HSE06 gives Hf2SiGe (space group Pmn21, #31) a ΔE_f of -0.8 eV per atom. PBEsol predicts that Sn3Pb2Si3 (tin lead silicide) (space group Amm2, #38) (remark: doubtful: the cell and its end members may not have kept one structure) has a formation energy referenced to the Amm2 phases of Sn5Si3 and Pb5Si3 of 21.80 meV per atom. r²SCAN gives CaCd2Ga2N4 (space group Cm) (on the lattice of CaMg2Ga2N4) a wavenumber of the lowest-lying optical phonon at the Brillouin zone centre (negative if imaginary) of 69.96 1/cm. PBEsol predicts that Al3PSb2 (space group I-4m2, #119) (-0.5% biaxial strain in the (110) plane) (remark: without LO-TO splitting) has a highest Γ-point phonon frequency of 381 1/cm. LDA predicts that cubic antiperovskite Sr3SnO (+1.2% biaxial strain in the (001) plane) (remark: without LO-TO splitting) has a highest Γ-point phonon frequency of 278 1/cm. evGW@r2SCAN predicts that thortveitite-type chromium(II) diphosphate (remark: not the ground state) has a calculated bandgap energy of 6.1 eV. mBEEF predicts that Ti6PdPb (space group Pm-3) has a mean atomic volume of 17 Å³ per atom. mBEEF predicts that Zr2As (zirconium arsenide) (space group P4/nmm, #129) has a DOS near E_F (about ±0.2 eV) of 0.560 states/eV per atom.